## added hydrogen atom in amorphous Ti42C17N41, in one cell, at the most stable site, with nearby atoms C 1.10, N 2.11, N 2.48 Å away, without zero-point energy
PBEsol on rescaled r2SCAN geometries results
remark: not checked against measurements; a learned potential made the glass
dissolution energy per atom from gaseous H2 at the most stable site: -0.57 eV

## an extra H atom in amorphous TaC, in one cell, at the most stable site, with nearby atoms Ta 2.04, Ta 2.08, Ta 2.22, Ta 2.48 Å away, without zero-point energy
r²SCAN results
remark: not checked against measurements; the glass itself settled at a site, which makes this unsure; a learned potential made the glass
dissolution energy per atom from gaseous H2 at the most stable site: -0.54 eV

## added fluorine atom in amorphous TaN, before zero-point correction, for one supercell, atom in its lowest-energy position 2.23 Å, 2.31 Å and 2.33 Å from three nearby Ta atoms
RPBE on rescaled r2SCAN geometries results
remark: not checked against measurements; a most stable site has a host atom moved to another place, and a lower one may have been missed; a learned potential made the glass
dissolution energy per atom from gaseous F2 at the most stable site: -3.35 eV

## added nitrogen atom in amorphous Ru80P20, most favorable site in a single supercell, 1.91, 1.91, 1.95 and 1.99 Å from nearby Ru atoms, zero-point energy not included
r²SCAN results
remark: not checked against measurements; a learned potential made the glass
dissolution energy per atom from gaseous N2 at the most stable site: 0.29 eV

## added oxygen atom in amorphous W39Si23N38, single-cell result, most stable binding site, local environment Si 1.69, Si 1.70, W 2.31 Å, without zero-point energy
PBEsol on rescaled r2SCAN geometries results
remark: not checked against measurements; a most stable site has a host atom moved to another place, and a lower one may have been missed; a learned potential made the glass
dissolution energy per atom from gaseous triplet O2 at the most stable site: -3.50 eV

## an extra S atom in amorphous Ru50Ta50, in one cell, at the most stable site, with nearby atoms Ta 2.38, Ru 2.39, Ta 2.40, Ta 2.54, Ta 2.57, Ru 2.58, Ta 2.74, Ta 2.85 Å away, without zero-point energy
PBEsol on rescaled r2SCAN geometries results
remark: not checked against measurements; a learned potential made the glass
dissolution energy per atom from gaseous triplet S2 at the most stable site: -2.45 eV

## added oxygen atom in amorphous Ta50N32O18, most favorable site in a single supercell, 2.10, 2.12, 2.16 and 2.18 Å from nearby Ta atoms, zero-point energy not included
RPBE on rescaled r2SCAN geometries results
remark: not checked against measurements; the glass itself settled at a site, which makes this unsure; a most stable site has a host atom moved to another place, and a lower one may have been missed; a learned potential made the glass
dissolution energy per atom from gaseous triplet O2 at the most stable site: -3.83 eV

## added oxygen atom in amorphous TiB2, in one cell, at the most stable site, with nearby atoms B 1.47, Ti 1.96, Ti 1.97, Ti 2.04 Å away, without zero-point energy
r²SCAN results
remark: not checked against measurements; a learned potential made the glass
dissolution energy per atom from gaseous triplet O2 at the most stable site: -3.62 eV

## added sulfur atom in amorphous TiSi, averaged over structural models, ZPE neglected
r²SCAN results
remark: not checked against measurements; a site's energy may be too low, if the glass itself settled; a most stable site has a host atom moved to another place, and a lower one may have been missed; a learned potential made the glass
dissolution energy per atom from gaseous triplet S2 at the most stable site: -2.21 eV

## an extra F atom in amorphous Ti47N33O20, mean over cells, without zero-point energy
RPBE on rescaled r2SCAN geometries results
remark: not checked against measurements; a site's energy may be too low, if the glass itself settled; a most stable site has a host atom moved to another place, and a lower one may have been missed; the glass itself settled at a site, which makes this unsure; a cell of the glass isn't fully settled; a learned potential made the glass
dissolution energy per atom from gaseous F2 at the most stable site: -4.35 eV

## added carbon atom in amorphous Ru72B28, one simulation cell, preferred (lowest-energy) site, with Ru at 1.97, 2.00, 2.03, 2.03, 2.11 Å, ZPE neglected
RPBE on rescaled r2SCAN geometries results
remark: not checked against measurements; a most stable site has a host atom moved to another place, and a lower one may have been missed; a learned potential made the glass
dissolution energy at the most stable site, per atom, with diamond as reference: 0.43 eV

## an extra C atom in amorphous Ta75Si25, in one cell, at the most stable site, with nearby atoms Ta 2.15, Ta 2.16, Ta 2.16, Ta 2.18, Ta 2.23, Ta 2.30 Å away, without zero-point energy
r²SCAN results
remark: not checked against measurements; a learned potential made the glass
dissolution energy at the most stable site, per atom, with diamond as reference: -1.85 eV

## added hydrogen atom in amorphous Ru70Ta30, in one cell, at the most stable site, with nearby atoms Ru 1.87, Ru 2.07, Ru 2.08, Ru 2.09, Ta 2.23, Ta 2.68 Å away, without zero-point energy
r²SCAN results
remark: this method missed its lab check on diffusion barriers; a learned potential made the glass
dissolution energy per atom from gaseous H2 at the most stable site: -0.28 eV